Calculated properties

Crystal	Symmetry	Case	Method	Density of states within about 0.2 eV of the Fermi level [states/eV per atom]
Ta$_{2}$Nb$_{2}$CN$_{3}$	P-3m1	(11-20) face, slab thickness = 7.7 Å	r²SCAN	0.453